Simulation summary

Compound	System	Theory	Remark	Result
gaseous tBuF	name: tert-butyl fluoride	r²SCAN-D4//ωB97X-D3(BJ)	-	adiabatic ionization energy 10.06 eV
ferroelectric strontium bismuth tantalate	Sr-site Sb, chemical potentials referenced to the elemental phases	rev-vdW-DF2 with HSE06 band edges	not checked against measurements	formation energy (E_F = E_g/2) 4.54 eV; defect charge state q (E_F at midgap) 1 e